Calculated properties

compound & system & theory & remark & hafnium 4f7/2 core-electron binding energy shift (ΔCEBE) from the same level in the substrate [eV] \\
\hline
pristine (1̄11) facet of m-HfO₂ & surface Hf atom (bonded to 6 O, and to O of the adsorbate; 1.3 Å below the adsorbate-free surface's top heavy atom; one of 2 alike) beside intact adsorbed Si(OEt)4, surface concentration Γ = 0.76 nm⁻² & PBEsol ΔSCF on r2SCAN+rVV10 geometries & its lab check passed, but had no case like this; less sure for a transition metal in a compound & 0.19 \\